Computed values

amorphous InGaZnO4 with a low mass density of 5.53 g cm⁻³, O atom (bonded to 2 In and 2 Ga; 2.81 Å from the defect) at an O vacancy holding two H (charge 0; as two H on metals; the missing O was bonded to 3 In and 1 Ga; nearest metals Ga at 1.9 Å, In at 2.3 Å, In at 2.4 Å, In at 2.8 Å and In at 3.6 Å)
functional: LAK on r2SCAN geometries
remark: such values missed their lab check; a learned potential made the glass; includes a lasting rearrangement of the glass
¹⁷O quadrupolar coupling constant C_Q: 3.34 MHz